DFT results

Calculations on SrReO4 (space group Cmcm) (double counting: following, kelvin: 600, wavelength: 633) with r2SCAN+DMFT at 600 K with no U on the anions yield a paramagnetic gap from the DMFT optics calculation of 0.0 eV.